With r2SCAN, we obtain for Ti on Hf's site next to interstitial N in monoclinic HfO2 (space group P21/c) (net spin 0 μB at charge +3 and 1 μB at charge +2, in a metastable form at charge +2) (remark: it has rearranged away from the named sites; this method missed its lab check) a (+3/+2) triple donor level above the valence band of 2.74 eV and a (+3/+2) triple donor level below the conduction band of 1.85 eV.

With HSE06, we obtain for a platinum atom occupying a tellurium lattice site in paratellurite (TeO₂) (remark: spin-orbit coupling matters here, and is left out; less sure for a partly filled d or f shell; the host's gap may be too narrow) a (+1/0) donor level above the valence band of 0.56 eV, a (+1/0) donor level below the conduction band of 3.64 eV, a (0/-1) acceptor level above the valence band of 1.10 eV, a (0/-1) acceptor level below the conduction band of 3.10 eV, a (-1/-2) double acceptor level above the valence band of 1.61 eV and a (-1/-2) double acceptor level below the conduction band of 2.58 eV.

Calculations on a manganese interstitial defect in MgAl₂O₄ spinel (space group Fd3̄m, no. 227) with r2SCAN with HSE06 band edges (remark: a lower state may be missing; less sure for a partly filled d or f shell; the host's gap may be too narrow) yield a (+2/+1) double donor level above the valence band of 5.51 eV, a (+2/+1) double donor level below the conduction band of 1.67 eV, a (+1/0) donor level above the valence band of 6.33 eV and a (+1/0) donor level below the conduction band of 0.85 eV.

With HSE06 on r2SCAN geometries, we obtain for an interstitial Ag atom in OSG (SiCOH) with two methyl groups per three Si atoms (mean over cells' lowest sites) (remark: not checked against measurements; the glass is a bond-switching model) a (+1/0) donor level above the valence band of 4.30 eV and a (0/-1) acceptor level above the valence band of 5.40 eV.

Calculations on interstitial Co in Ge4Se3S (space group P-1) (an ordered alloy) with HSE06 (remark: a lower state may be missing; less sure for a partly filled d or f shell; a charge may not be stable; this method missed its lab check) yield a (+2/+1) double donor level above the valence band of 0.29 eV, a (+2/+1) double donor level below the conduction band of 1.17 eV, a (+1/0) donor level above the valence band of 1.11 eV, a (+1/0) donor level below the conduction band of 0.36 eV, a (0/-1) acceptor level above the valence band of 1.25 eV and a (0/-1) acceptor level below the conduction band of 0.22 eV.

Calculations on Mo on Al's site in alpha-Al2O3 (space group R-3c) (net spin 1 μB at charge -2 and 0 μB at charge -3) with r2SCAN (remark: one charge would lose its carrier to a band; this method missed its lab check) yield a (-2/-3) triple acceptor level above the valence band of 7.16 eV and a (-2/-3) triple acceptor level below the conduction band of -0.01 eV.

With r2SCAN+rVV10 with HSE06 band edges + a hydrogenic model with r2SCAN's band mass, we obtain for an aluminum interstitial defect in Ge₄SeS₃ (space group P1̄, no. 2) (an ordered alloy) (remark: a lower state may be missing) a (+1/0) donor level above the valence band of 1.59 eV and a (+1/0) donor level below the conduction band of 0.03 eV.

With r2SCAN with HSE06 band edges, we obtain for a manganese atom occupying an aluminum lattice site in YAl₃N₄ (space group Cm, no. 8) (an ordered alloy, on the 2a site with 4 N neighbours at a mean 1.95 Å) (remark: less sure for a partly filled d or f shell; the host's gap may be too narrow; this method missed its lab check) a (+3/+1) transition level above the valence band of 0.83 eV, a (+3/+1) transition level below the conduction band of 2.88 eV, a (+1/0) donor level above the valence band of 1.32 eV, a (+1/0) donor level below the conduction band of 2.39 eV, a (0/-1) acceptor level above the valence band of 2.08 eV and a (0/-1) acceptor level below the conduction band of 1.63 eV.

With HSE06, we obtain for an Se atom at an interstitial site inside a suspended 2H-WSe₂ monolayer (remark: the same atoms are lower as another defect; such values missed their lab check) a (+1/0) donor level above the valence band of 0.69 eV.

Calculations on the tin-vacancy pair (Sn_Ga–Va_Ga) in InGaZnO₄ (space group P2/m, no. 10) (with its cations ordered, net spin 2 μB at charge 0 and 1 μB at charge -1) with r2SCAN (remark: one charge is never the lowest (negative U); the spin is unsure; this method missed its lab check) yield a (0/-1) acceptor level above the valence band of 0.35 eV and a (0/-1) acceptor level below the conduction band of 1.44 eV.

Calculations on interstitial N in B-Ta2O5 (space group C2/c) with HSE06 (remark: a lower state may be missing; an unsure finite-size correction; the host's gap is unsure; this method missed its lab check) yield a (+5/+3) transition level above the valence band of 1.69 eV and a (+5/+3) transition level below the conduction band of 3.06 eV.

Calculations on Cu on Ti's site in tetragonal SrTiO3 (space group I4/mcm) (net spin 1 μB at charge +2 and 0 μB at charge +1) with HISS (remark: depends on the cell's size; the host itself traps this carrier about as well; may include a distortion of the host itself; this method missed its lab check) yield a (+2/+1) double donor level above the valence band of 0.80 eV and a (+2/+1) double donor level below the conduction band of 3.26 eV.